Computed values

Calculations on YZnSn intermetallic (P6$_{3}$/mmc) with DFT (PBEsol) yield a theoretical density of 6.79 g/cm^3, a formation energy with respect to competing phases of -42 meV per atom and a D(E$_{F}$) of 0.17 per eV per atom. Calculations on cesium vanadium tungsten oxide (CsVWO$_{6}$) (Cc) with DFT (r2SCAN) yield a theoretical density of 5.84 g/cm^3, a formation energy with respect to competing phases of -4 meV per atom and a cohesive energy (E$_{coh}$) of 5.83 eV atom⁻¹. With DFT (r2SCAN), we obtain for Be$_{2}$Si$_{6}$H$_{11}$ (P-1) a theoretical density of 1.05 g/cm^3, a formation energy with respect to competing phases of 37 meV per atom and a cohesive energy (E$_{coh}$) of 3.22 eV atom⁻¹. With DFT (r2SCAN), we obtain for FeO (C2/m) a theoretical density of 5.37 g/cm^3, a formation energy with respect to competing phases of 183 meV per atom and a cohesive energy (E$_{coh}$) of 5.00 eV atom⁻¹. As measured, FeO (Fm-3m) has a density of 5.8 g/cm³ (293 K) and a cohesive energy of 4.83 eV per atom (heats of formation). With optB86b-vdW, we obtain for BaPt$_{3}$Zn$_{2}$ intermetallic (Cmmm) a theoretical density of 12.36 g/cm^3, a formation energy with respect to competing phases of 129 meV per atom and a D(E$_{F}$) of 0.24 per eV per atom. With r²SCAN+rVV10, we obtain for cesium silver gallium sulfide (Cs$_{3}$Ag$_{2}$GaS$_{4}$) (P2$_{1}$/c) a theoretical density of 4.15 g/cm^3, a formation energy with respect to competing phases of 36 meV per atom and a cohesive energy (E$_{coh}$) of 3.38 eV atom⁻¹. Calculations on Cu3In (Fm-3m) with r²SCAN+rVV10 yield a theoretical density of 9.30 g/cm^3, a cohesive energy (E$_{coh}$) of 3.75 eV atom⁻¹ and a D(E$_{F}$) of 0.259 per eV per atom. Calculations on NaBa2WO4N (P4mm) with DFT (r2SCAN) yield a theoretical density of 6.58 g/cm^3, a formation energy with respect to competing phases of 40 meV per atom and a cohesive energy (E$_{coh}$) of 5.57 eV atom⁻¹. Calculations on ordered In$_{0.5}$Al$_{0.5}$As (R3m) with r²SCAN+rVV10 yield a theoretical density of 4.79 g/cm^3, a formation energy with respect to competing phases of 25 meV per atom and a cohesive energy (E$_{coh}$) of 3.59 eV atom⁻¹. Calculations on MgAuGa intermetallic (Pnma) with DFT (r2SCAN) yield a theoretical density of 8.94 g/cm^3, a formation energy with respect to competing phases of -30 meV per atom, a cohesive energy (E$_{coh}$) of 3.10 eV atom⁻¹ and a D(E$_{F}$) of 0.30 per eV per atom. With r²SCAN+rVV10, we obtain for ZrBiYPbO$_{6}$ (P1) a theoretical density of 7.57 g/cm^3, a formation energy with respect to competing phases of 43 meV per atom and a cohesive energy (E$_{coh}$) of 5.97 eV atom⁻¹. With DFT (r2SCAN), we obtain for MnFeSi2 (P21) a theoretical density of 6.11 g/cm^3, a formation energy with respect to competing phases of 37 meV per atom, a cohesive energy (E$_{coh}$) of 4.60 eV atom⁻¹ and a D(E$_{F}$) of 0.50 per eV per atom.